wurtzite ZnO (P63mc), N on O's site next to a vacancy of Zn, charge 0, spin 1/2, about C1 symmetry, nucleus: Zn with 3 O at 1.96 to 1.99 Å and 1 N at 1.99 Å, 1.99 Å from the atom with the most spin by PBEsol on HSE06 geometries (remark: this charge is never the stable one; the sign means little, as η is near 1) -> quadrupole coupling constant of ⁶⁷Zn 16.6 MHz